Relaxed structures from a DFT study of an N vacancy near the interface of Si3N4 on Si(111)

They can include metastable forms and reference structures, such as a clean host or a free molecule. Learned potentials proposed many of the starting structures, and made any amorphous part.

A periodic cell (H25N82Si172, charge -1), relaxed in r2SCAN:
279
Lattice="11.5491 0 0 0 13.3358 0 -0.9832 0.6514 26.3475" pbc="T T T"
Si 1.618 3.389 0.472
Si 7.438 6.504 0.451
Si 11.147 6.68 0.467
Si 3.628 6.922 0.572
Si 11.235 0.306 0.736
Si 5.283 3.598 0.709
Si 1.805 10.176 0.675
Si 5.708 10.215 0.698
Si 3.504 0.184 0.763
Si 9.334 10.236 0.926
Si 9.351 3.38 1
Si 7.501 0.185 1.132
Si 1.65 5.69 1.169
Si 11.327 8.997 1.274
Si 7.484 8.854 1.382
Si 5.452 5.762 1.532
Si 3.707 9.099 1.464
Si 1.586 12.394 1.498
Si 5.477 12.408 1.544
Si 3.485 2.382 1.566
Si 7.266 2.474 1.607
Si 9.328 5.663 1.593
Si 11.335 2.411 1.716
Si 9.438 12.42 1.805
Si 1.666 5.704 3.649
Si 11.319 9.023 3.73
Si 7.444 8.99 3.788
Si 3.639 9.063 3.827
Si 3.549 2.397 3.914
Si 7.38 2.428 3.947
Si 9.347 5.723 3.931
Si 5.507 5.759 3.892
Si 1.63 12.404 3.873
Si 5.484 12.418 3.888
Si 11.303 2.392 4.027
Si 9.42 12.4 4.085
Si 1.688 7.914 4.541
Si 3.552 4.634 4.622
Si 11.319 4.645 4.644
Si 9.388 7.96 4.631
Si 3.571 11.282 4.627
Si 7.416 11.252 4.606
Si 5.476 1.295 4.716
Si 7.409 4.638 4.715
Si 5.524 7.965 4.691
Si 11.326 11.22 4.696
Si 1.663 1.265 4.757
Si 9.324 1.314 4.756
Si 1.676 7.922 6.941
Si 3.567 4.616 7.003
Si 11.281 4.626 7.005
Si 5.505 7.972 7.048
Si 9.357 7.958 7
Si -0.247 11.284 7.038
Si 3.583 11.293 6.976
Si 7.4 11.293 6.98
Si 1.662 1.281 7.104
Si 5.503 1.302 7.066
Si 9.317 1.3 7.105
Si 7.421 4.631 7.056
Si 1.677 10.157 7.731
Si 9.335 10.192 7.734
Si 1.637 3.527 7.846
Si 9.348 3.528 7.848
Si -0.26 6.839 7.766
Si 3.587 6.819 7.803
Si 7.418 6.85 7.819
Si 5.49 10.204 7.825
Si 3.599 13.491 7.822
Si 5.495 3.534 7.851
Si -0.286 13.526 7.858
Si 7.39 13.494 7.888
Si -0.283 6.83 10.118
Si 1.673 10.19 10.057
Si 9.33 10.216 10.064
Si 1.613 3.524 10.225
Si 5.59 3.49 10.222
Si 9.252 3.474 10.205
Si 3.608 6.793 10.174
Si 7.388 6.842 10.178
Si 5.485 10.227 10.198
Si 3.613 13.492 10.161
Si -0.293 13.561 10.234
Si 7.381 13.576 10.279
Si -0.277 9.091 10.729
Si 3.6 2.399 10.842
Si 3.549 9.034 10.843
Si 9.316 5.72 10.896
Si 7.431 9.086 10.865
Si 1.671 12.412 10.883
Si 9.322 12.404 10.931
Si 1.644 5.769 10.98
Si -0.352 2.476 11.077
Si 5.514 5.696 11.107
Si 5.469 12.414 11.147
Si 7.416 2.398 11.267
Si -0.299 9.083 13.02
Si 3.587 2.368 13.149
Si 9.287 5.772 13.235
Si 3.478 9.033 13.158
Si 7.388 9.107 13.189
Si 1.662 12.435 13.22
Si 9.354 12.376 13.271
Si 1.71 5.819 13.359
Si -0.387 2.57 13.5
Si 5.555 5.693 13.568
Si 5.373 12.368 13.608
Si 9.345 8.04 13.907
Si -0.205 11.251 13.926
Si 1.579 1.376 13.957
Si 5.44 8.061 13.999
Si 3.539 4.505 14.094
Si 1.521 8.058 14.07
Si 7.419 11.279 14.079
Si -0.294 5.024 14.204
Si 3.406 11.111 14.18
Si 7.58 4.61 14.448
Si 9.565 1.039 14.476
Si 5.231 1.261 14.477
Si 7.406 2.185 14.858
N 9.704 8.242 15.621
N 5.431 8.653 15.629
H 7.55 11.07 15.571
N 0.262 11.17 15.638
N 1.679 1.52 15.703
N 3.254 3.978 15.73
N -0.555 5.865 15.845
N 1.083 8.382 15.82
N 3.075 10.422 15.825
H 7.777 13.437 15.943
N 10.156 13.527 15.899
H 9.401 9.136 16.001
N 4.524 1.445 16.147
N 8.015 5.016 16.176
H 6.255 8.395 16.168
H 1.367 0.756 16.308
Si 3.017 2.315 16.313
Si -0.405 7.615 16.33
Si 1.414 10.06 16.335
H -0.492 3.06 16.451
N 7.073 2.312 16.616
Si 4.404 9.584 16.641
Si 9.709 5.039 16.688
Si -0.42 12.358 16.696
N 10.144 3.363 16.775
Si 8.774 13.104 17.024
Si 7.168 3.931 17.238
Si 3.803 4.357 17.302
Si 5.509 2.148 17.39
N 5.46 3.985 17.531
H 3.29 7.683 17.517
H 8.253 7.73 17.59
H 3.611 12.535 17.611
H 2.111 5.848 17.652
N 5.372 10.546 17.665
N 9.841 11.788 17.663
N 3.727 8.544 17.819
N 0.793 13.027 17.763
N 3.002 2.909 17.946
Si 6.851 11.507 17.924
N 1.09 10.363 18.039
N 3.004 5.635 18.083
N -0.653 8.13 18.086
H 0.449 0.531 18.22
Si 9.567 2.605 18.194
N 9.225 0.944 18.291
N 9.678 5.749 18.256
Si 9.352 7.379 18.479
N 3.324 12.14 18.501
N 8.133 3.559 18.634
N 7.968 10.253 18.574
Si 1.672 11.896 18.72
H 10.348 5.361 18.908
H 0.124 3.367 18.982
N 5.017 1.649 19.079
Si 0.15 9.335 19.056
Si 4.617 11.199 19.122
Si 9.324 11.16 19.13
N -0.65 2.816 19.332
Si 4.495 8.418 19.328
N 5.998 12.205 19.312
H 7.24 1.001 19.431
N 6.178 8.086 19.387
Si 3.596 2.61 19.517
Si 7.409 9.208 19.711
Si 8.628 0.608 19.848
Si 3.086 5.644 19.801
H 1.505 1.747 19.977
N 10.424 10.142 20.04
N 8.523 7.713 20.059
Si 5.645 13.69 20.052
Si 7.779 4.165 20.165
N 6.568 5.396 20.216
N 3.738 7.175 20.192
N 3.995 4.199 20.299
N 4.244 9.868 20.268
N 8.633 12.294 20.296
N 1.242 9.021 20.382
N 1.564 11.96 20.444
N 2.325 1.987 20.527
N 1.533 6.145 20.549
Si 6.857 6.982 20.484
Si 10.361 3.14 20.906
N 9.276 4.507 20.917
Si 2.231 7.718 20.873
H 9.109 7.819 20.896
N 9.134 1.806 21.042
Si 5.487 4.409 21.215
N 7.24 9.908 21.235
N 4.424 12.967 21.164
N 6.772 3.259 21.25
Si 1.417 10.505 21.396
N 6.59 0.684 21.514
Si 2.84 12.512 21.577
N 0.307 3.903 21.746
Si 7.797 11.521 21.697
Si 10.275 10.095 21.799
Si 7.627 1.961 21.945
Si 0.666 5.564 21.901
Si 3.833 9.668 22.029
Si 2.059 1.922 22.234
N 6.552 7.331 22.154
N 2.812 10.954 22.342
N 2.769 8.281 22.409
Si 9.435 5.009 22.516
N -0.837 6.19 22.526
N 0.206 10.437 22.546
Si 5.523 13.138 22.486
Si 6.641 8.956 22.565
N 9.172 11.164 22.602
N 9.651 8.693 22.769
N 2.469 13.653 22.752
N 5.18 4.987 22.862
N 6.567 11.898 22.96
H 2.623 5.476 23.087
N 5.122 9.54 23.084
N 0.591 1.887 23.184
N 3.334 2.681 23.24
N 8.061 5.481 23.316
N 1.705 5.879 23.273
N 9.948 3.595 23.405
Si 6.464 6.093 23.396
Si 0.088 3.494 23.458
N 7.84 1.881 23.642
Si 10.505 7.462 23.66
Si 2.004 7.539 23.784
Si 8.948 9.925 23.796
Si 3.335 1.053 24.013
Si 4.396 3.838 23.995
N 4.996 13.891 23.953
N 0.45 8.191 24.145
N 7.33 9.544 24.089
Si 5.989 10.674 24.055
Si 0.234 9.934 24.196
Si 6.377 1.506 24.524
Si 9.13 2.653 24.587
N 5.616 2.964 24.84
Si 0.6 1.699 24.898
N 10.212 10.168 24.915
Si 8.364 5.685 25
H 3.929 7.979 24.975
H 2.077 11.169 24.994
N 0.642 3.479 25.137
N 9.691 6.861 25.128
H 6.287 3.634 25.213
N 6.74 6.437 25.15
N 2.992 7.644 25.179
H 4.977 12.273 25.201
H 3.383 5.553 25.315
N 1.175 10.816 25.288
H 10.175 11.096 25.319
N 2.185 0.982 25.368
N 10.363 1.455 25.353
N 3.887 4.677 25.389
N 5.1 11.272 25.364
N 8.542 4.019 25.596
H 7.684 13.321 25.596
N 7.08 0.76 25.843
H 8.169 11.282 25.836

A periodic cell (H25N82Si172, charge -1), relaxed in r2SCAN:
279
Lattice="11.5491 0 0 0 13.3358 0 -0.9832 0.6514 26.3475" pbc="T T T"
Si 1.618 3.377 0.468
Si 7.444 6.498 0.452
Si 11.15 6.656 0.483
Si 3.628 6.904 0.598
Si 3.498 0.178 0.75
Si 11.23 0.298 0.709
Si 5.293 3.591 0.703
Si 1.807 10.16 0.684
Si 5.717 10.227 0.712
Si 9.342 10.232 0.935
Si 9.352 3.364 0.983
Si 7.49 0.17 1.109
Si 1.652 5.672 1.191
Si 11.329 8.982 1.269
Si 7.489 8.853 1.382
Si 5.461 5.749 1.541
Si 3.717 9.093 1.463
Si 1.581 12.387 1.484
Si 3.49 2.375 1.554
Si 7.271 2.459 1.593
Si 9.326 5.644 1.595
Si 5.466 12.411 1.56
Si 11.335 2.399 1.702
Si 9.434 12.423 1.79
Si 1.668 5.694 3.674
Si 11.322 9.017 3.723
Si 7.447 8.992 3.787
Si 3.644 9.06 3.822
Si 3.553 2.393 3.904
Si 7.383 2.421 3.937
Si 9.344 5.717 3.93
Si 5.513 5.753 3.9
Si 1.628 12.399 3.861
Si 5.48 12.419 3.898
Si 11.302 2.386 4.015
Si 9.419 12.402 4.073
Si 1.692 7.914 4.539
Si 3.562 4.623 4.638
Si 11.308 4.634 4.649
Si 9.391 7.957 4.62
Si 3.567 11.278 4.623
Si 7.418 11.258 4.609
Si 1.666 1.262 4.741
Si 5.479 1.296 4.714
Si 7.412 4.628 4.719
Si 5.528 7.963 4.686
Si 11.322 11.216 4.686
Si 9.326 1.313 4.751
Si 1.684 7.928 6.933
Si 3.576 4.612 7.026
Si 11.27 4.625 7.012
Si 5.509 7.976 7.039
Si 9.36 7.959 6.982
Si -0.251 11.283 7.028
Si 3.583 11.291 6.97
Si 7.404 11.296 6.987
Si 1.668 1.284 7.085
Si 5.503 1.3 7.064
Si 9.324 1.3 7.101
Si 7.424 4.633 7.062
Si -0.255 6.848 7.747
Si 1.675 10.164 7.729
Si 9.335 10.187 7.734
Si 1.627 3.527 7.835
Si 3.593 6.826 7.798
Si 7.424 6.861 7.808
Si 5.492 10.206 7.823
Si -0.274 13.527 7.841
Si 3.598 13.488 7.814
Si 5.517 3.52 7.873
Si 9.336 3.518 7.871
Si 7.395 13.507 7.888
Si -0.266 6.85 10.09
Si 1.67 10.21 10.055
Si 9.324 10.195 10.064
Si 1.597 3.544 10.203
Si 9.291 3.498 10.246
Si 3.61 6.813 10.163
Si 7.397 6.863 10.16
Si 5.485 10.225 10.193
Si 3.615 13.493 10.151
Si -0.273 13.57 10.21
Si 5.562 3.507 10.258
Si 7.387 13.521 10.289
Si -0.27 9.101 10.731
Si 3.563 2.405 10.808
Si 3.542 9.055 10.839
Si 9.334 5.761 10.878
Si 7.418 9.09 10.909
Si 1.676 12.429 10.903
Si 9.361 12.391 10.893
Si 1.647 5.786 10.963
Si -0.335 2.464 11.101
Si 5.527 5.725 11.085
Si 5.459 12.404 11.154
Si 7.43 2.364 11.255
Si -0.277 9.094 13.022
Si 3.508 2.423 13.093
Si 3.482 9.079 13.147
Si 9.334 5.841 13.198
Si 7.362 9.105 13.25
Si 9.397 12.335 13.214
Si 1.67 12.483 13.249
Si 1.722 5.849 13.333
Si -0.393 2.576 13.531
Si 5.572 5.719 13.509
Si 5.386 12.398 13.608
Si 7.407 2.306 13.828
Si 9.36 8.081 13.912
Si -0.176 11.251 13.926
Si 1.569 1.425 14.007
Si 3.559 4.563 14.048
Si 5.388 8.035 14.016
Si 7.447 11.307 14.037
Si 1.542 8.078 14.074
Si -0.275 5.044 14.193
Si 3.405 11.155 14.197
Si 5.2 1.345 14.308
Si 7.621 4.677 14.341
Si 9.522 0.998 14.391
H 7.736 11.184 15.495
N 9.722 8.23 15.624
N 0.234 11.168 15.649
N 1.665 1.661 15.746
N 3.291 4.101 15.683
N 5.114 8.341 15.676
N -0.536 5.852 15.825
N 1.091 8.39 15.814
N 3.06 10.481 15.821
N 4.466 1.51 15.933
N 9.924 13.414 15.905
N 8.071 4.903 16.037
H 9.389 9.099 16.034
H 1.509 0.831 16.329
Si 3.067 2.471 16.272
Si -0.386 7.6 16.331
H 5.596 7.715 16.317
Si 1.428 10.061 16.339
H -0.424 3.057 16.526
N 6.891 2.381 16.588
Si 9.707 5.004 16.633
Si 4.49 9.695 16.6
H 7.773 1.892 16.658
Si -0.403 12.344 16.728
N 10.181 3.338 16.779
N 5.629 10.799 17.038
Si 5.582 1.457 17.238
Si 7.036 4.015 17.189
Si 3.94 4.535 17.237
Si 8.832 12.989 17.239
H 6.104 13.424 17.19
N 5.56 4.692 17.417
H 8.224 7.809 17.569
H 3.389 7.919 17.576
H 1.985 5.654 17.691
H 3.864 12.129 17.732
N 0.893 12.996 17.73
N 9.972 11.799 17.829
N 3.167 3.015 17.887
N 3.804 8.792 17.901
Si 6.815 11.503 17.906
N 2.936 5.694 18.041
N -0.656 8.113 18.08
N 1.091 10.333 18.051
H 0.618 0.527 18.187
Si 9.573 2.65 18.219
N 9.623 5.765 18.18
N 9.197 0.987 18.313
Si 9.319 7.395 18.436
N 8.107 3.589 18.571
N 7.983 10.324 18.604
N 3.418 12.012 18.636
Si 1.74 11.83 18.739
H 10.225 5.348 18.882
N 5.123 1.634 18.964
H 0.167 3.3 19.037
Si 0.155 9.293 19.068
Si 9.361 11.157 19.242
N 6.06 12.211 19.346
Si 3.739 2.652 19.436
N -0.662 2.816 19.356
N 6.174 8.177 19.42
Si 4.497 8.538 19.409
Si 3.115 5.664 19.74
Si 7.429 9.259 19.734
Si 6.271 0.577 19.773
Si 4.555 11.558 19.849
Si 8.559 0.639 19.864
H 1.887 1.345 19.975
N 8.519 7.737 20.038
Si 7.781 4.197 20.114
N 10.418 10.066 20.092
N 3.754 7.207 20.157
N 4.05 4.23 20.268
N 6.601 5.45 20.256
N 1.244 8.962 20.4
N 8.714 12.314 20.387
N 2.474 2.005 20.479
Si 6.843 7.041 20.492
N 4.269 9.899 20.464
N 1.556 11.873 20.486
N 1.579 6.118 20.568
Si 10.346 3.128 20.927
N 9.282 4.518 20.888
Si 2.265 7.68 20.893
H 9.127 7.803 20.86
N 9.1 1.819 21.061
N 6.777 3.29 21.211
Si 5.506 4.45 21.204
N 7.258 9.932 21.277
N 4.328 12.523 21.266
Si 1.356 10.406 21.425
N 6.432 0.771 21.502
N 0.321 3.886 21.736
Si 2.716 12.38 21.748
Si 10.236 10.016 21.842
Si 7.849 11.526 21.755
Si 7.579 1.984 21.936
Si 0.681 5.542 21.892
Si 2.09 1.973 22.176
N 6.528 7.372 22.175
Si 3.788 9.636 22.173
Si 5.474 13.077 22.407
Si 9.427 5.014 22.488
N -0.827 6.173 22.517
N 2.795 8.192 22.453
N 2.652 10.834 22.509
Si 6.621 8.991 22.607
N 0.155 10.349 22.573
N 9.196 11.125 22.668
N 2.47 13.693 22.719
N 9.611 8.638 22.822
N 5.198 4.991 22.868
N 6.618 11.953 22.979
H 2.6 5.408 23.125
N 0.613 1.898 23.164
N 3.329 2.706 23.236
N 5.117 9.588 23.18
N 8.066 5.498 23.306
N 1.685 5.822 23.302
Si 0.09 3.499 23.449
N 9.941 3.587 23.375
Si 6.467 6.111 23.392
N 7.811 1.877 23.629
Si 10.503 7.417 23.679
Si 1.994 7.474 23.814
Si 8.951 9.89 23.853
N 4.96 13.859 23.885
Si 3.326 1.076 23.995
Si 4.412 3.84 23.988
N 7.325 9.566 24.137
Si 6.022 10.734 24.094
N 0.448 8.14 24.178
Si 0.235 9.881 24.224
Si 6.345 1.455 24.485
Si 9.117 2.641 24.555
N 5.589 2.912 24.839
Si 0.6 1.695 24.873
Si 8.361 5.669 24.993
H 3.916 7.957 24.994
N 10.222 10.118 24.97
H 2.09 11.098 25.003
N 0.629 3.471 25.136
H 6.272 3.561 25.229
N 6.748 6.437 25.154
N 9.7 6.821 25.151
N 2.987 7.601 25.206
H 4.975 12.326 25.232
N 10.354 1.445 25.326
H 3.459 5.586 25.313
N 1.175 10.783 25.301
H 10.194 11.063 25.334
N 2.183 0.978 25.355
N 3.916 4.683 25.388
N 5.131 11.332 25.401
N 8.534 4.001 25.578
H 7.639 13.265 25.577
N 7.029 0.702 25.813
H 8.187 11.283 25.846

A periodic cell (H25N82Si172, charge -1), relaxed in r2SCAN:
279
Lattice="11.5491 0 0 0 13.3358 0 -0.9832 0.6514 26.3475" pbc="T T T"
Si 1.599 3.394 0.507
Si 7.418 6.512 0.464
Si 11.142 6.693 0.505
Si 3.616 6.937 0.597
Si 11.21 0.314 0.742
Si 5.27 3.612 0.717
Si 1.79 10.189 0.7
Si 5.694 10.212 0.715
Si 3.491 0.19 0.761
Si 9.322 10.24 0.949
Si 9.346 3.376 0.98
Si 7.475 0.185 1.148
Si 1.641 5.693 1.197
Si 11.318 9.001 1.307
Si 7.473 8.856 1.397
Si 5.438 5.768 1.548
Si 3.692 9.11 1.484
Si 1.571 12.408 1.502
Si 3.478 2.385 1.569
Si 7.258 2.481 1.6
Si 9.311 5.657 1.589
Si 5.457 12.406 1.557
Si 11.318 2.413 1.725
Si 9.42 12.429 1.811
Si 1.652 5.69 3.682
Si 11.303 9.017 3.746
Si 7.426 8.987 3.803
Si 3.621 9.062 3.843
Si 3.537 2.393 3.918
Si 7.367 2.425 3.944
Si 9.33 5.708 3.934
Si 5.492 5.756 3.91
Si 1.614 12.404 3.877
Si 5.464 12.411 3.901
Si 11.283 2.385 4.036
Si 9.402 12.396 4.095
Si 1.676 7.903 4.544
Si 3.551 4.621 4.639
Si 9.375 7.947 4.619
Si 7.403 11.248 4.609
Si 3.554 11.277 4.625
Si 1.653 1.261 4.747
Si 5.468 1.29 4.709
Si 7.396 4.625 4.718
Si 11.296 4.629 4.655
Si 5.51 7.96 4.694
Si 11.316 11.216 4.687
Si 9.308 1.308 4.754
Si 1.67 7.904 6.939
Si 3.568 4.593 7.028
Si 11.261 4.604 7.024
Si 9.346 7.937 6.987
Si 5.494 7.961 7.049
Si -0.253 11.271 7.028
Si 3.572 11.28 6.971
Si 7.394 11.282 6.99
Si 1.655 1.27 7.095
Si 5.493 1.291 7.064
Si 9.31 1.284 7.106
Si 7.41 4.616 7.063
Si -0.267 6.823 7.745
Si 1.672 10.139 7.714
Si 9.335 10.17 7.708
Si 1.627 3.507 7.842
Si 3.583 6.802 7.794
Si 7.412 6.837 7.804
Si 5.481 10.193 7.816
Si -0.287 13.509 7.835
Si 3.593 13.476 7.804
Si 5.507 3.506 7.873
Si 9.322 3.498 7.869
Si 7.383 13.49 7.88
Si 1.671 10.172 10.04
Si 9.334 10.17 10.033
Si -0.28 6.81 10.09
Si 3.611 13.471 10.143
Si 1.602 3.509 10.217
Si 9.28 3.467 10.25
Si 3.603 6.771 10.162
Si 7.384 6.824 10.158
Si 5.478 10.202 10.188
Si -0.284 13.539 10.209
Si 5.548 3.487 10.267
Si 7.375 13.488 10.284
Si -0.267 9.062 10.7
Si 3.571 2.365 10.835
Si 3.546 9.011 10.822
Si 7.432 9.063 10.835
Si 9.32 5.723 10.88
Si 1.675 12.39 10.862
Si 9.348 12.353 10.883
Si 1.642 5.75 10.958
Si -0.337 2.432 11.084
Si 5.519 5.699 11.109
Si 5.452 12.379 11.146
Si 7.412 2.332 11.238
Si -0.282 9.049 12.987
Si 3.548 2.353 13.135
Si 3.478 9.027 13.135
Si 9.312 5.792 13.207
Si 7.393 9.074 13.155
Si 9.375 12.293 13.208
Si 1.663 12.43 13.199
Si 1.708 5.803 13.333
Si -0.393 2.534 13.504
Si 5.555 5.699 13.563
Si 5.378 12.371 13.611
Si 7.418 2.25 13.774
Si 9.361 8.038 13.885
Si -0.187 11.207 13.872
Si 1.564 1.359 13.959
Si 5.439 8.063 13.981
Si 7.421 11.244 14.03
Si 3.54 4.507 14.058
Si 1.531 8.037 14.053
Si -0.292 5.005 14.193
Si 3.401 11.112 14.154
Si 9.497 0.979 14.342
Si 7.601 4.601 14.343
Si 5.236 1.295 14.427
H 7.615 11.053 15.519
N 9.707 8.216 15.609
N 5.434 8.677 15.608
N 0.219 11.143 15.61
N 1.642 1.542 15.712
N 3.246 4.013 15.707
N -0.566 5.833 15.842
N 1.084 8.364 15.812
N 3.057 10.435 15.808
N 9.884 13.418 15.887
H 9.435 9.126 15.972
N 4.503 1.477 16.089
N 8.065 4.724 16.087
H 6.265 8.438 16.144
H 1.402 0.752 16.323
Si 2.996 2.355 16.261
Si -0.403 7.584 16.314
Si 1.402 10.044 16.314
H -0.351 3.046 16.538
Si 4.409 9.622 16.599
Si 9.731 4.958 16.682
Si -0.459 12.31 16.659
N 7.008 1.985 16.907
N 10.295 3.331 16.904
Si 7.213 3.717 17.219
Si 8.851 13.036 17.231
Si 3.853 4.368 17.261
N 5.509 3.909 17.43
H 7.626 1.512 17.549
Si 5.377 2.089 17.453
H 3.338 7.733 17.481
H 3.571 12.542 17.549
H 2.224 5.925 17.596
H 8.239 7.837 17.562
N 5.392 10.633 17.586
N 0.773 13.029 17.68
N 3.747 8.601 17.802
N 9.91 11.759 17.766
N 3.05 2.922 17.913
Si 6.85 11.542 17.913
N 1.068 10.361 18.019
N 3.079 5.65 18.066
N -0.658 8.12 18.071
H 0.419 0.514 18.165
N 9.583 5.764 18.2
Si 9.716 2.609 18.324
N 9.331 0.934 18.4
Si 9.327 7.404 18.428
N 3.3 12.16 18.45
N 8.221 3.518 18.64
N 7.949 10.325 18.573
Si 1.648 11.899 18.679
H 10.067 5.326 18.976
Si 0.147 9.32 19.048
N 4.943 1.653 19.13
Si 4.614 11.259 19.081
H 0.158 3.415 19.221
Si 9.341 11.147 19.212
N 5.996 12.307 19.215
Si 4.498 8.455 19.314
N 6.178 8.108 19.364
H 7.291 1.043 19.468
Si 3.551 2.648 19.527
N -0.581 2.786 19.515
Si 7.4 9.232 19.693
Si 3.106 5.674 19.787
Si 8.647 0.626 19.946
H 1.437 1.826 19.975
N 8.519 7.741 20.021
N 10.412 10.097 20.069
Si 5.602 13.716 20.075
Si 7.81 4.166 20.152
N 6.593 5.401 20.187
N 3.742 7.215 20.174
N 4.271 9.925 20.225
N 4.009 4.226 20.278
N 8.627 12.298 20.337
N 1.249 9.031 20.366
N 1.541 11.97 20.405
N 2.276 2.034 20.512
Si 6.858 6.995 20.462
N 1.558 6.154 20.556
N 9.301 4.528 20.916
Si 2.237 7.735 20.877
H 9.115 7.843 20.85
N 9.123 1.799 21.13
Si 10.36 3.125 21.088
N 4.424 12.912 21.14
N 6.782 3.27 21.23
Si 5.502 4.426 21.203
N 7.242 9.922 21.222
Si 1.403 10.517 21.381
N 6.554 0.699 21.515
Si 2.812 12.536 21.549
Si 7.805 11.511 21.74
N 0.382 3.922 21.812
Si 10.277 10.064 21.834
Si 0.714 5.582 21.938
Si 7.591 1.972 21.973
Si 3.835 9.709 22.005
N 6.55 7.338 22.132
Si 2.017 1.978 22.228
N 2.799 10.982 22.309
N 2.783 8.32 22.397
Si 9.437 5.051 22.514
N 0.211 10.435 22.548
Si 5.506 13.126 22.49
N -0.803 6.189 22.56
Si 6.637 8.961 22.555
N 9.178 11.144 22.623
N 2.455 13.695 22.7
N 5.191 4.994 22.849
N 9.652 8.677 22.787
N 6.575 11.911 22.974
H 2.683 5.542 23.087
N 5.126 9.573 23.051
N 0.56 1.888 23.196
N 3.307 2.708 23.23
N 9.936 3.549 23.308
N 8.076 5.517 23.322
N 1.761 5.93 23.284
Si 6.469 6.105 23.4
Si 0.094 3.507 23.497
N 7.802 1.881 23.658
Si 10.526 7.465 23.694
Si 2.034 7.584 23.797
Si 8.947 9.907 23.823
N 4.96 13.894 23.93
Si 3.301 1.071 23.995
Si 4.378 3.856 23.994
N 0.47 8.211 24.147
N 7.32 9.537 24.08
Si 5.986 10.676 24.067
Si 0.242 9.95 24.215
Si 6.339 1.498 24.539
Si 9.119 2.647 24.569
N 5.585 2.961 24.832
Si 0.567 1.691 24.91
N 10.216 10.158 24.923
Si 8.367 5.71 25.022
H 3.953 8.002 25.024
H 2.078 11.185 25.032
N 6.734 6.452 25.146
N 9.7 6.879 25.147
N 0.605 3.485 25.158
H 6.248 3.624 25.231
N 3.002 7.691 25.199
H 4.965 12.264 25.216
N 10.332 1.454 25.341
H 3.364 5.566 25.319
N 1.165 10.843 25.303
N 2.163 0.985 25.354
N 3.882 4.698 25.385
H 10.163 11.066 25.367
N 5.081 11.261 25.365
N 8.569 4.026 25.564
H 7.646 13.304 25.606
N 7.022 0.729 25.846
H 8.159 11.266 25.846
